formula, system, method, remark, result
hydrogenated amorphous SiCN with 39 atomic percent hydrogen (simulated as Si₃₆N₂₂C₂₈H₅₄), "reaction Si-C + HBr → Si-Br + H-C of one molecule with one Si-C bond, at one 1.89 Å bond picked for a low transition state, with the attacked Si bonded to 1 H, 2 N and 1 C, and the leaving C to 1 H and 3 Si at angles of 99°, 112° and 124° to the bond, with the molecule beside it, before it reacts", r²SCAN+rVV10, the glass is a bond-switching model, net Bader charge of the silicon atom under attack 2.89 e; net atomic charge of the leaving C from Bader analysis -2.06 e; q_Bader(Br of the molecule) -0.24 e; AIM charge on the hydrogen atom being transferred 0.19 e
organosilicate glass (SiCOH) with 25% of its bridges as Si-CH₂-Si (Si₃₂C₁₆O₄₈H₃₂ model), "reaction Si-O + HBr → Si-Br + H-O of one molecule with one Si-O bond, at one 1.62 Å bond picked for a low product, with the attacked Si bonded to 4 O, and the leaving O to 2 Si at an angle of 131° to the bond, at the transition state", r²SCAN+rVV10, the glass is a bond-switching model; the highest of 2 saddles, net Bader charge of the silicon atom under attack 3.17 e; net atomic charge of the leaving O from Bader analysis -1.55 e; q_Bader(Br of the molecule) -0.69 e; AIM charge on the hydrogen atom being transferred 0.68 e
organosilicate glass (SiCOH) with two methyl groups to three Si (modelled as Si27C18O45H54), "reaction Si-O + H2S → Si-SH + H-O of one molecule with one Si-O bond, at one 1.63 Å bond picked for a low transition state, with the attacked Si bonded to 4 O, and the leaving O to 2 Si at an angle of 126° to the bond, with the molecule beside it, before it reacts", r²SCAN+rVV10, the glass is a bond-switching model, net Bader charge of the silicon atom under attack 3.26 e; net atomic charge of the leaving O from Bader analysis -1.64 e; q_Bader(S of the molecule) 0.07 e; AIM charge on the hydrogen atom being transferred -0.02 e
"hydrogenated amorphous silicon carbide (a-SiC:H, 42 at.% H, Si₄₀C₄₄H₆₀ cell)", "reaction Si-H + H2O → Si-OH + H2 of one molecule with one Si-H bond, at one 1.48 Å bond picked as typical, with the attacked Si bonded to H at 1.48, C at 1.92, C at 1.93 and C at 2.03 Å, and the leaving H to 1 Si, with the molecule beside it, before it reacts", r²SCAN+rVV10, the glass is a bond-switching model, net Bader charge of the silicon atom under attack 2.58 e; net atomic charge of the leaving H from Bader analysis -0.66 e; q_Bader(O of the molecule) -1.25 e; AIM charge on the hydrogen atom being transferred 0.60 e
a-Al₂SiO₅, "reaction Si-O + NH3 → Si-NH2 + H-O of one molecule with one Si-O bond, at one 1.57 Å bond picked for a low transition state, with the attacked Si bonded to 4 O, and the leaving O to 1 Si and 1 Al at an angle of 147° to the bond, before the molecule comes", r²SCAN+rVV10, a learned potential made the glass, net Bader charge of the silicon atom under attack 3.24 e; net atomic charge of the leaving O from Bader analysis -1.62 e
amorphous SiBCN network in which 8% of the atoms are hydrogen (simulation cell Si₂₈B₂₄N₅₄C₈H₁₀), "reaction Si-C + H2 → Si-H + H-C of one molecule with one Si-C bond, at one 1.77 Å bond picked for a low transition state and for a low product, with the attacked Si bonded to 2 N and 1 C, and the leaving C to 1 B and 2 Si at angles of 110° and 117° to the bond, with the molecule beside it, before it reacts", r²SCAN+rVV10, the glass is a bond-switching model, net Bader charge of the silicon atom under attack 2.78 e; net atomic charge of the leaving C from Bader analysis -2.62 e; Bader charge of the molecule-derived attacking H -0.02 e; AIM charge on the hydrogen atom being transferred 0.00 e
a-Si₂N₂O, "reaction Si-O + NH3 → Si-NH2 + H-O of one molecule with one Si-O bond, selected typical bond: 1.61 Å, target Si coordination: 3 O and 1 N, leaving O coordination: 2 Si, bond angle at that O: 122°, reported for the transition state", r²SCAN+rVV10, a learned potential made the glass; the attacked bond doesn't fully break, net Bader charge of the silicon atom under attack 3.20 e; net atomic charge of the leaving O from Bader analysis -1.54 e; q_Bader(N of the molecule) -1.56 e; AIM charge on the hydrogen atom being transferred 0.60 e
a-La₂Si₂O₇, "reaction Si-O + H2O → Si-OH + H-O of one molecule with one Si-O bond, at one 1.59 Å bond picked as typical, with the attacked Si bonded to 4 O, and the leaving O to 1 Si and 2 La at angles of 95° and 119° to the bond, before the molecule comes", r²SCAN+rVV10, a learned potential made the glass, net Bader charge of the silicon atom under attack 3.22 e; net atomic charge of the leaving O from Bader analysis -1.52 e
Si-rich a-SiN:H with 13 at.% H (Si₅₂N₅₆H₁₆ model), "reaction Si-H + H2O → Si-OH + H2 of one molecule with one Si-H bond, at one 1.48 Å bond picked as typical, with the attacked Si bonded to 1 H and 3 N, and the leaving H to 1 Si, in the product", r²SCAN+rVV10, the glass is a bond-switching model, net Bader charge of the silicon atom under attack 3.15 e; q_Bader(O of the molecule) -1.46 e
a-SiO₂ with OH:Si = 1:6 (Si₃₆O₇₅H₆ cell), "reaction Si-OH + NH3 → Si-NH2 + H2O of one molecule with one Si-OH bond, at one 1.61 Å bond picked as typical, with the attacked Si bonded to 4 O, and the leaving O to 1 H and 1 Si at an angle of 119° to the bond, at the transition state", r²SCAN+rVV10, the glass is a bond-switching model, net Bader charge of the silicon atom under attack 3.25 e; net atomic charge of the leaving O from Bader analysis -1.42 e; q_Bader(N of the molecule) -1.54 e; AIM charge on the hydrogen atom being transferred 0.68 e
Si₄₄O₆₆ model of amorphous SiOₓ with x = 1.5, "reaction Si-Si + H2O → Si-OH + H-Si of one molecule with one Si-Si bond, at one 2.31 Å bond picked as typical, with the attacked Si bonded to 1 O and 3 Si, and the leaving Si to 3 O and 1 Si at angles of 105°, 111° and 116° to the bond, in the product", r²SCAN+rVV10, the glass is a bond-switching model, net Bader charge of the silicon atom under attack 1.62 e; net atomic charge of the leaving Si from Bader analysis 3.15 e; q_Bader(O of the molecule) -1.50 e; AIM charge on the hydrogen atom being transferred -0.68 e
amorphous hydrogenated silicon with 10 at.% hydrogen content (simulated as H₁₂Si₁₀₈), "reaction Si-Si + NH3 → Si-NH2 + H-Si of one molecule with one Si-Si bond, at one 2.36 Å bond picked as typical, with the attacked Si bonded to 4 Si, and the leaving Si to 4 Si at angles of 88°, 102° and 111° to the bond, in the product", r²SCAN+rVV10, a learned potential made the glass; other bonds change too; the search may have missed a lower form, net Bader charge of the silicon atom under attack 0.77 e; net atomic charge of the leaving Si from Bader analysis 0.40 e; q_Bader(N of the molecule) -1.68 e; AIM charge on the hydrogen atom being transferred -0.63 e
organosilicate glass (SiCOH) with one methyl group to three Si (modelled as Si30C10O55H30), "reaction Si-CH3 + H2 → Si-H + CH4 of one molecule with one Si-CH3 bond, at one 1.83 Å bond picked as typical, with the attacked Si bonded to 3 O and 1 C, and the leaving C to 3 H and 1 Si at angles of 110°, 111° and 112° to the bond, before the molecule comes", r²SCAN+rVV10, the glass is a bond-switching model, net Bader charge of the silicon atom under attack 3.16 e; net atomic charge of the leaving C from Bader analysis -0.74 e
PSG with a 1:8 P:Si atomic ratio (modeled as Si₃₂P₄O₇₄), "reaction Si-O + HCl → Si-Cl + H-O of one molecule with one Si-O bond, final state, one representative site with initial d(Si–O) = 1.63 Å and ∠Si–O–Si = 156°, attacked Si neighbors 4 O, leaving O neighbors 2 Si", r²SCAN+rVV10, the glass is a bond-switching model, net Bader charge of the silicon atom under attack 3.20 e; net atomic charge of the leaving O from Bader analysis -1.47 e; q_Bader(Cl of the molecule) -0.77 e; AIM charge on the hydrogen atom being transferred 0.66 e
amorphous SiOCN network in which 11% of the atoms are hydrogen (simulation cell Si₄₀O₄₀N₁₈C₁₀H₁₄), "reaction Si-N + H2O → Si-OH + H-N of one molecule with one Si-N bond, at one 1.73 Å bond picked as typical, with the attacked Si bonded to 2 O, 1 N and 1 C, and the leaving N to 3 Si at angles of 116° and 118° to the bond, in the product", r²SCAN+rVV10, the glass is a bond-switching model; the attacked bond doesn't fully break, net Bader charge of the silicon atom under attack 3.10 e; net atomic charge of the leaving N from Bader analysis -2.01 e; q_Bader(O of the molecule) -1.41 e; AIM charge on the hydrogen atom being transferred 0.44 e
fluorosilicate glass (SiOF) with 7% F (modelled as Si36F8O68), "reaction Si-F + HCl → Si-Cl + HF of one molecule with one Si-F bond, at one 1.58 Å bond picked for a low product, with the attacked Si bonded to 1 F and 3 O, and the leaving F to 1 Si, with the molecule beside it, before it reacts", r²SCAN+rVV10, the glass is a bond-switching model, net Bader charge of the silicon atom under attack 3.28 e; net atomic charge of the leaving F from Bader analysis -0.84 e; q_Bader(Cl of the molecule) -0.33 e; AIM charge on the hydrogen atom being transferred 0.34 e
"a-SiN:H ([H] = 20 at.%, cell composition Si₄₄N₆₂H₂₆)", "reaction Si-N + H2S → Si-SH + H-N of one molecule with one Si-N bond, at one 1.79 Å bond picked for a low transition state, for a low product and as typical, with the attacked Si bonded to 1 H and 3 N, and the leaving N to 1 H and 2 Si at angles of 109° and 136° to the bond, with the molecule beside it, before it reacts", r²SCAN+rVV10, the glass is a bond-switching model, net Bader charge of the silicon atom under attack 2.99 e; net atomic charge of the leaving N from Bader analysis -1.97 e; q_Bader(S of the molecule) -0.11 e; AIM charge on the hydrogen atom being transferred 0.03 e